First-principles data

We ran HSE06 on the aluminum-gallium pair (Al_Ge–Ga_Ge) in rutile GeO₂ (charge -1, spin 1/2, about Cs symmetry, nucleus: O with 1 Ge at 1.95 Å, 1 Al at 1.98 Å and 1 Ga at 2.05 Å, with the most spin) and found that its ¹⁷O A-tensor eigenvalue of smallest magnitude is 70.2 MHz, its ¹⁷O HFC principal value Aii (second largest in magnitude) is 72.5 MHz, its largest-magnitude principal value of the ¹⁷O hyperfine tensor is -305 MHz and its core contribution to the ¹⁷O Fermi contact term is 107 MHz. When a C atom (in C2H4; bonded to 2 H and C, and to Pt of the surface; one of 2 alike) of the adsorbed product of the step Et* → CH2=CH2* + H* (earlier: Et is adsorbed alone) on bare Pt(111) surface (coverage 0.94 per nm²) is calculated with PBEsol ΔSCF on r2SCAN+rVV10 geometries (remark: not checked against measurements; the program warned about the relaxation's electronic state; the product may have lower forms), the EB(C 1s) + Φ(adsorbate-free surface) − EB(C 1s, C bonded to 3 H and C in C₂H₆ gas) is -1.52 eV. When the protolytic elimination of HF from Ru(NH₂)F₄ + NH₃ to form Ru(NH₂)₂F₃ in the gas phase is calculated with CCSD(T)//ωB97X-D3(BJ) (remark: the same calculation in ωB97M-V missed its lab check on transition metals' reaction enthalpies), the ΔrH(298 K) is -70.4 kJ/mol. When the reaction P(SiH3)3(g) + Cl* → P(SiH3)2* + SiH3Cl(g) (exchange with a surface group; the two bonds swap partners) at a surface Ge atom on Cl-covered Ge(001)-2×1 (2.56 nm² cell) is calculated with transition-state theory on r2SCAN+rVV10 (remark: not checked against measurements), the log10 of the number of barrier crossings per second per free site from the gas at 1 Torr, 300 °C is -4.9, the log10 of the number of barrier crossings per second per free site from the gas at 1 Torr, 400 °C is -4.3, the log10 of the number of barrier crossings per second per free site from the gas at 1 Torr, 500 °C is -3.9, the log k (base 10, s⁻¹) referenced to the adsorbed state, T = 300 °C is 5.1 and the log k (base 10, s⁻¹) referenced to the adsorbed state, T = 400 °C is 5.9. When AlH₃I* → AlH₂I* + H* on η2-CuAl(001) (Al/Cu-terminated, axis convention b < c < a) is calculated with harmonic transition-state theory on RPBE//rev-vdW-DF2, the log₁₀ of the forward rate constant kf (s⁻¹) at 200 °C is 5.2, the log₁₀ of the forward rate constant kf (s⁻¹) at 300 °C is 6.6, the log₁₀ of the forward rate constant kf (s⁻¹) at 400 °C is 7.6 and the log₁₀(k_−1/s⁻¹), reverse step, per site with θ = 1 for each reacting adsorbate, T = 300 °C is 7.7. When one Ar atom on defective freestanding ML 1H-MoSe₂ (single Se vacancy in the top plane) is calculated with HSE06-D3(BJ) on r2SCAN+rVV10 geometries (remark: r2SCAN+rVV10 missed its lab check on the few such cases measured; bonds of the sheet break open; new bonds form within the sheet; partly strain, at r2SCAN+rVV10's lattice constant), the transition-state energy ETS for crossing the membrane, relative to the free gas is 7.53 eV and the penetration barrier from the upper-side physisorption minimum is 7.72 eV. We ran HSE06 on the hydrogen-oxygen pair (Hᵢ–Oᵢ) in monoclinic HfO₂ (space group P2₁/c, monoclinic) (net spin 0 μB at charge +1 and 1 μB at charge 0, in a metastable form at charge 0) (remark: a lower electronic state was found; one charge is never the lowest (negative U); from an extrapolated curve; such values missed their lab check) and found that its Franck–Condon shift dFC in charge state 0, from the geometry of charge state +1 is 3.91 eV and its mean number of phonons emitted (Huang–Rhys factor) on relaxing in charge state 0 from the charge +1 geometry is 120. When a shorted FeCAP made of (001)-oriented Pca21 ZrO₂ and W(110) electrodes (8 cation planes thick, bcc W strained to fit the film, abrupt single-domain model, polarization counted from cubic fluorite, with 1/2 O added and 1/2 H added for each outermost cation at its top interface, polarized toward the top interface) is calculated with TASK on r2SCAN+rVV10 geometries (remark: not checked against measurements), the ΔΦBn (top interface, vs. stoichiometric interface) is -0.65 eV. When an O atom (bonded to 3 In and 1 Zn at 1.98 to 2.28 Å) in amorphous phase of In-Ga-Zn-O with 5:1:6 cation stoichiometry (defect-free, quenched sample 7) is calculated with r2SCAN with semicore states (remark: such values missed their lab check; a learned potential made the glass), the nuclear quadrupole coupling constant C_Q of ¹⁷O is -1.55 MHz. We ran RPBE//rev-vdW-DF2 on CCCHCHCO(ads) on Ir(100) (remark: the same calculation in rev-vdW-DF2 missed its lab check) and found that its ΔEf (vs. CH₄(g), H₂O(g), H₂(g)) is 6.84 eV. When P diffusion along the coincidence interface of Ir(111) with Si-terminated 3C-SiC(111) (matched at 4:3 surface cells, rotated by 30°, SiC strained by 1.9% and 1.9%) is calculated with r2SCAN (remark: this method missed its lab check; an idealized interface), the E_segr vs the solute in its ground-state site in bulk Ir (<0 = bound) is -1.48 eV. When the band of the symmetric C-H stretch of CH3 bonded to Al (one mode per cell) at the reacting site after the step AlMe3 → AlMe2* + Me* on bare Ru(0001) (1.0 nm² cell) is calculated with r2SCAN+rVV10 (remark: not checked against measurements; the product may have lower forms), the per-cell infrared absorption intensity for light polarized normal to the surface is 6.2 km/mol. When an In atom (bonded to 6 O; 2.64 Å from the defect) at an O vacancy holding two H (charge +2; as one H on metal and a hydroxyl; the missing O was bonded to 2 In and 1 Ga; nearest metals Ga at 1.8 Å, In at 2.3 Å, In at 2.9 Å, In at 3.7 Å and Ga at 3.7 Å) in amorphous ternary oxide containing indium and gallium in a mole ratio of 1 to 1 is calculated with LAK on r2SCAN geometries (remark: such values missed their lab check, which had only other elements; a learned potential made the glass), the ¹¹⁵In quadrupolar coupling constant C_Q is -209 MHz. We ran r2SCAN on interstitial Na at the threading mixed (a+c) dislocation in AlN (space group P6₃mc, hexagonal) (Burgers vector 1/3⟨11-23⟩, line along [0001], glide plane (1-100), lowest core structure found, one defect per 10.0 Å of line) (remark: not checked against measurements) and found that its ε(+1/-1) − E_VBM,bulk at the core is 2.48 eV, its ε(-1/-2) − E_VBM,bulk at the core is 3.20 eV, its ε(-2/-3) − E_VBM,bulk at the core is 3.21 eV and its +1/-1 charge-state transition energy in the bulk crystal, away from the dislocation, referenced to the bulk valence band edge is 4.78 eV. We ran a collision-limit estimate on ωB97M(2)//PBE0-D3(BJ) on the gas-phase reaction [Li(OMe)]2 → 2 Li(OMe) (remark: not checked against measurements) and found that its upper limit of log10 k∞ (k∞ in s⁻¹) at 400 °C is -1.3. We ran harmonic transition-state theory on optB88-vdW//rev-vdW-DF2 on the reaction Al(CH3)2(Cp)* → Al(CH3)(Cp)* + CH3* on Al-terminated θ-CuAl2(001) (remark: the same calculation in rev-vdW-DF2 missed its lab check on barriers; an adsorbate's ring lies on the surface, and has nearly left its metal) and found that its log₁₀ of the forward rate constant kf (s⁻¹) at 200 °C is 12.6, its log₁₀ of the forward rate constant kf (s⁻¹) at 300 °C is 12.7 and its log₁₀ of the forward rate constant kf (s⁻¹) at 400 °C is 12.8.